Computed values

Mn9O10 in No. 12; r²SCAN+U; theoretical electronic band gap 0.00 eV
Rb2BeO2 in No. 72; HSE; theoretical electronic band gap 3.68 eV
AgPbI3 in No. 11; r²SCAN+rVV10; formation energy from the elements -0.54 eV/atom
KYSiS4 in No. 4; DD-RSH-CAM with spin-orbit coupling; theoretical excess of the smallest direct bandgap over the fundamental bandgap at the DD-RSH-CAM level 0.06 eV
TbO(OH) in P-421m; HSE (remark: 4f levels left out); theoretical E_g (direct) 6.74 eV
Sc2Pt2In in C2/c; r²SCAN; density ρ 10.23 g/cm³; formation energy with respect to competing phases 102 meV per atom; crystal binding energy relative to isolated atoms 5.40 eV/atom; DOS at E_F 0.60 per eV per atom
LiSO3F in No. 173; r²SCAN; density ρ 1.61 g/cm³; formation energy with respect to competing phases 37 meV per atom; crystal binding energy relative to isolated atoms 4.21 eV/atom
Li2AgAs in F-43m; r²SCAN+rVV10; net magnetization 0.00 μB per atom
PH3S in R3m; r²SCAN+D4; formation energy from the elements -0.13 eV/atom
CsInBr2 in Amm2; r²SCAN; theoretical E_g (direct) 3.43 eV
K2LiCoBr6 in No. 164; HSE; theoretical electronic band gap 2.44 eV
NaMn2O4 in No. 12; r²SCAN; maximum local moment m_max 3.82 Bohr magnetons; magnetic polarization J 0.00 T; E(lowest non-FM order) − E(FM) -40 meV per magnetic atom